[PBE] w-BN, (0001) biaxial strain, ε∥ = +3%, ε⊥ = 0: strain-induced change in total energy = 32.48 meV per atom, average in-plane normal stress (+ tensile, − compressive) = 27.37 GPa
[SevenNet-l3i5 (machine-learned potential)] ordered PdGe0.5Si0.5 in P21/m, +1.5% (010) biaxial strain: strain-induced change in total energy = 1.822 meV per atom, average in-plane normal stress (+ tensile, − compressive) = 1.227 GPa
[PET-OMat-S (machine-learned potential)] GaAlO3 in Cm, +0.75% biaxial strain in the (001) plane: strain-induced change in total energy = 1.352 meV per atom, average in-plane normal stress (+ tensile, − compressive) = 2.751 GPa
[PET-MAD-S 1.6 (machine-learned potential)] barium gallium hydride BaGa2H2 in P-3m1, +1.5% [0001] uniaxial strain: strain-induced change in total energy = 0.753 meV per atom, uniaxial stress σ (positive in tension) = 0.908 GPa